hydroxylated monoclinic HfO2(001), with 7.6 bridging OH per nm², recoil ejection of O from the surface, kick along the outward normal to the O atom, which has 3 O-Hf bonds to the surface and lies 2.22 Å below the highest atom, 1.06 nm² cell at 0 K by r2SCAN → mean O–Hf anchoring bond length, pre-kick 2.10 angstrom, net Bader charge of the kicked oxygen atom prior to recoil -1.31 e, mean Bader charge on the bonded Hf neighbors before the kick 2.62 e